According to DFT-r2SCAN, a Ga atom (bonded to 4 O; 2.85 Å from the defect) at interstitial H (charge +1; as a hydroxyl; nearest metals Ga at 2.3 Å, In at 2.7 Å, In at 2.8 Å, Ga at 2.8 Å and In at 3.0 Å) in am-InGaZnO4 (remark: such values missed their lab check; a learned potential made the glass) has a NQCC C_Q for Ga-71 of -19.6 MHz and an EFG asymmetry parameter η of 0.22.